Calculated properties

rutile SnO2 in P42/mnm, Co on Sn's site, charge -1, spin 2, about D2h symmetry / r2SCAN on HSE06 geometries / N↑ − N↓ summed over all Co atoms: 3.11 electrons / N↑ − N↓ summed over all O atoms: 0.87 electrons / N↑ − N↓ summed over all Sn atoms: 0.02 electrons
zinc-blende SiGe in F-43m, interstitial Co, an ordered alloy, charge 0, spin 3/2, about Td symmetry / DD-PBE0 on HSE06 geometries / N↑ − N↓ summed over all Co atoms: 1.76 electrons / N↑ − N↓ summed over all Ge atoms: 0.35 electrons / N↑ − N↓ summed over all Si atoms: 0.89 electrons